Computed values

An O atom (of a hydroxyl; neighbours Ga at 1.98 Å (which has 5 O), Ga at 2.04 Å (5 O), Zn at 2.40 Å (5 O); H at 0.963 Å; 0.96 Å from the defect) at interstitial H (charge -1; as a hydroxyl; nearest metals Ga at 2.6 Å, Ga at 2.6 Å, Zn at 3.1 Å, Zn at 3.1 Å and Zn at 3.2 Å) in amorphous InGaZnO4 generated with a cooling rate of 3 K/ps was studied in r²SCAN ΔSCF (remark: a learned potential made the glass; metals trap two of the electrons, and in HSE06 such forms are almost never as stable as charge +1; includes a lasting rearrangement of the glass; without the cell's charged background, about 0.2 eV higher per unit of positive charge), where its O 1s core-level binding energy shift relative to the O average in the defect-free film equals 1.63 eV.